formula  space group  case  functional  quadrupole coupling eQVzz/h of ²⁵Mg [MHz]  net spin on the atom (in its Voronoi cell) [electrons]
cubic MgO  Fm3̄m  O monovacancy paired with Ga at the Mg position, charge 0, spin 1/2, about C4v symmetry, nucleus: Mg with 6 O at 2.03 to 2.12 Å, 4.25 Å from the atom with the most spin, mean of 4 alike  DD-PBE0 on HSE06 geometries  -4.17  0.004